Simulation summary

* TlLa2SbO6 in P21/c: r2SCAN density 7.05 g/cm³, energy above competing phases 83 meV/atom, cohesive energy 5.49 eV/atom
* K3TlTiO2F4 in I4mm: r2SCAN+rVV10 formation energy -2.86 eV/atom
* SrLaZnSbO6 in Pc: HSE06 calculated band gap 4.34 eV
* Cu5SbSiS7 in P1: the study of doping limits (r2SCAN, against HSE06's band edges) p-type doping limit above the valence-band top 0.01 eV, n-type doping limit below the conduction-band bottom 0.24 eV
* WRu2Os in Cmcm: r2SCAN bulk modulus 355 GPa
* intermetallic SrNi3In2(20-21) surface in P6/mmm, no spin: r2SCAN work function 3.86 eV
* Ni2Ge2P in P21/m: r2SCAN shear modulus 63 GPa, Young's modulus 163 GPa
* TiNbAl2 in I4/mmm, temperature: 1600: PET-MAD, by classical dynamics mean linear thermal expansion from 300 K to 1600 K in dynamics under a universal potential 10.6 10⁻⁶/K
* ZnAu2SiTe4 in I-4: HSE06 magnetic moment 0.00 μB/atom
* tungsten molybdenum boride WMoB in Fmmm: r2SCAN volume 12.2 Å³/atom
* K2LaTh5O11N in P21/m: HSE06 calculated band gap 4.06 eV
* titanium osmium germanide Ti3Os5Ge2 in R-3m, (10-10) surface plane: r2SCAN surface energy 2.97 J/m2
* intermetallic WIr4Tl in I4/mmm: r2SCAN formation energy -0.07 eV/atom
* FeNiAl2 in P4/mmm, (100) surface: r2SCAN surface energy 2.09 J/m2
* cobalt nickel germanide CoNi3Ge4 in Pm: r2SCAN formation energy -0.22 eV/atom
* SnGe6Si in I-42m: r2SCAN+rVV10 density 5.14 g/cm³, energy above competing phases 26 meV/atom, cohesive energy 4.05 eV/atom
* LaHf3N4 in P63/mmc: r2SCAN energy of the cheapest swap of two unlike atoms 2.45 eV
* lead sulfide PbS in Pnma: G0W0 with spin-orbit coupling calculated band gap 1.41 eV [expt.: PbS (Fm-3m): band gap 0.4 eV (298 K)]
* NaSnP in P63mc, (0001) surface: r2SCAN surface energy 0.45 J/m2
* thorium nitride Th13N14 in R-3m: r2SCAN magnetic moment 0.00 μB/atom
* Ta4CN3 in P63/mmc: r2SCAN volume 10.9 Å³/atom
* Ni5Ge3 in C2/c, (001) surface, no spin: r2SCAN work function 4.79 eV
* Bi4Te5S in Cm: r2SCAN+rVV10 volume 33.6 Å³/atom
* indium selenide InSe in Pnnm: r2SCAN+rVV10 calculated band gap 0.94 eV [expt.: InSe (phase not stated): band gap 1.26 eV]